First-principles data

1. Na2ScSbTe4 in P2/m, substitutional lead on the antimony site (PbSb), 1 in 4: LDA (remark: doubtful: it includes the strain energy of another functional's geometry) substitution energy 0.02 eV
2. MgMoSe4 in P2/c: AM05 heat of formation -0.45 eV atom⁻¹
3. Ta2Nb3CN4 in P-6m2, substitutional zirconium on the niobium site (ZrNb) (site 2 of 2), 1 in 12: r2SCAN DOS within ~0.4 eV of EF 0.359 states/eV per atom
4. HfPdCuGa in F-43m, substitutional zirconium on the hafnium site (ZrHf), 1 in 8: r2SCAN substitution energy -0.15 eV
5. TaCo5 in Cmmm: PBEsol bulk modulus 247 GPa
6. Au5Ag6Sn in Immm, neutral Au vacancy (site 2 of 3), 36-atom cell: r²SCAN+SOC DOS within ~0.4 eV of EF 0.281 states/eV per atom
7. ZnHfN2(11-20) slab in P3m1, 4.8 Å film: HSE06 CBM depth below vacuum 2.05 eV
8. Ba2SiSe3S2 in Cm: r²SCAN50 (remark: doubtful: it includes the strain energy of another functional's geometry) excess enthalpy over a mechanical mixture of Cm Ba2SiSe5 and Cm Ba2SiS5 19.71 meV/atom
9. Hf3ZrS5Se3 in P3m1, V substituting for Hf (site 2 of 3), 1 in 9: rVV10 (remark: doubtful: the moment doesn't fit the electron count, so bands are partly filled on this k-mesh) calculated energy separation between the highest filled and lowest empty states 0.000 eV
10. ordered Hf0.25Zr0.5Ti0.25Te2 in P2/m, 2D form, 1 layer: rVV10 (remark: doubtful) DOS within ~0.2 eV of EF 0.282 states/eV per atom
11. Cr4GeSe8 in F-43m, neutral chromium-site vacancy (VCr), 26-atom cell, from the pure elements: r2SCAN formation enthalpy 3.24 eV
12. Ta8NbV5 in Pm: PBEsol DOS within ~0.4 eV of EF 1.449 states/eV per atom, excess enthalpy over a mechanical mixture of R-3m Ta4Nb3 and R-3m Ta4V3 5.693 meV/atom
13. BaCaPb(101) slab in P4/nmm, 8.9 Å film: r²SCAN+rVV10 (remark: doubtful: the gap is so narrow that the bands may be crossed or inverted) calculated band gap 0.07 eV
14. MgPd2(100) slab in Pnma, 10.9 Å film: PBEsol WF 4.38 eV
15. Ga2Al6As5Sb3 in Cm, neutral As vacancy (site 3 of 5), 32-atom cell: r²SCAN+D4 (remark: doubtful) total spin magnetic moment of the cell 0.333 μ_B, maximum local spin moment 0.064 μ_B
16. IrRuRh3Pt2 in Cm: vdW-DF-cx atomic volume 14.1 A^3/atom
17. Sc3In2Te6 in C2/m, (010) surface, 12.3 Å film: PBEsol surface energy per unit area 0.67 J m-2
18. ordered Mg0.5Cd0.5S, thin film exposing the (010) face, about 13 Å thick, with Sn for the outermost Mg: HSE06 calculated band gap 1.15 eV
19. Co2ZnSn4 in R-3m, neutral Zn-on-Co antisite, 28-atom cell: r2SCAN DOS within ~0.4 eV of EF 0.445 states/eV per atom
20. Ba2ScRuO6 in Fm-3m, neutral barium interstitial (Ba_i), 30-atom cell: r2SCAN (remark: not the ground state) total spin magnetic moment of the cell 7 μ_B, maximum local spin moment 1.642 μ_B
21. KTlCl2 in R3m, (11-20) surface, 6.5 Å film: r2SCAN calculated min. direct gap 4.113 eV
22. Zr3Co4Ge2Si2 in Immm, neutral zirconium-site vacancy (VZr) (12-fold site), 33-atom cell, from the pure elements: SevenNet-0 (machine-learned potential) formation enthalpy 3.16 eV
23. La2Pd3AlSi4 in P-4m2, neutral silicon-site vacancy (VSi) (site 1 of 3), 40-atom cell: r²SCAN+SOC DOS within ~0.4 eV of EF 0.358 states/eV per atom
24. MnFe3(0001) slab in P6_3/mmc, 3.9 Å film: r2SCAN WF 4.45 eV